Calculated properties

dysprosia (Ia-3, cubic), Mg in an interstitial position, in the growth environment that most promotes this defect; r2SCAN with HSE06 band edges; formation energy ΔEf with the Fermi level at the center of the bandgap: -0.17 eV
lithium zinc silicate (Pmn2_1, orthorhombic), (010) slab, terminated by Li2O2 over ZnSiO, from the bulk band edges; HSE06; electron affinity χ: 1.36 eV